Simulation summary

At the HSE06 ΔSCF on r2SCAN+rVV10 geometries level, a Sb atom (bonded to 3 N) of gaseous tris(dimethylamido)antimony (Sb(NMe2)3) (isolated molecule) (remark: its lab check passed, but lacked some of these elements) shows an antimony 3d5/2 core-electron binding energy shift (ΔCEBE) from Sb bonded to 3 H in gaseous SbH3 of -0.74 eV.

At the RPBE ΔSCF on r2SCAN+rVV10 geometries level, a Sb atom (bonded to 3 O) of gaseous triethoxoantimony (Sb(OEt)3) (one molecule in free space) (remark: its lab check passed, but lacked some of these elements) shows an antimony 3d5/2 core-electron binding energy shift (ΔCEBE) from Sb bonded to 3 H in gaseous SbH3 of 0.22 eV.